The V_W–O complex in WN in Pm-3m, No. 221 was studied in r2SCAN+rVV10 on rescaled r2SCAN geometries (remark: not checked against measurements; the lowest interstitial has a host atom off its site, which may take a high barrier to reach; in the undisturbed crystal it would dissolve less, bind to vacancies much more strongly and perhaps move faster), where its log₁₀ c_v for 50% O trapping at 100 °C (c_v in vacancies per host atom) equals -32.5, its log₁₀ c_v for 50% O trapping at 400 °C (c_v in vacancies per host atom) equals -18.3 and its log₁₀ c_v for 50% O trapping at 800 °C (c_v in vacancies per host atom) equals -11.7.

The V_Ta–O complex in TaTiN2 in I41/amd, No. 141 was studied in RPBE on rescaled r2SCAN geometries (remark: not checked against measurements; the real crystal is probably full of vacancies, unlike this ideal one; the lone vacancy reconstructs, with one Ti atom moved from its own site to a site of Ta), where its log₁₀ c_v for 50% O trapping at 100 °C (c_v in vacancies per host atom) equals -13.2, its log₁₀ c_v for 50% O trapping at 400 °C (c_v in vacancies per host atom) equals -7.5 and its log₁₀ c_v for 50% O trapping at 800 °C (c_v in vacancies per host atom) equals -4.8.